| formula | system | functional | remark | result |
|---|---|---|---|---|
| monoclinic HfO2 (-111) surface after fluorination (18.3 × 10¹⁴ F atoms/cm²) | C atom (bonded to H, 2 C and Co; one of 5 alike) of intact adsorbed CoCp(CO)2, coverage 0.76 per nm² | r2SCAN+rVV10 | the surface is metastable, as it has a lower form; a bond of the surface opens | bond length C-H 1.08 Å; shortest bond length C-C 1.43 Å; longest bond length C-C 1.44 Å; bond length C-Co 2.04 Å; height above the adsorbate-free surface's top heavy atom 2.3 Å |
| α-cristobalite SiO2(101) with 2.4 OSiMe3 and 2.4 OH per nm² | surface C atom (bonded to 3 H, and to B of the adsorbate; 0.5 Å below the adsorbate-free surface's top heavy atom) beside reacted BH3 (turned into CH6B (with CH3 from the slab, on Si)), coverage 0.61 per nm² | r2SCAN+rVV10 | one of several forms of this termination; other products may be lower | bond length C-H 1.09 Å; bond length C-B (to the adsorbate) 1.60 Å |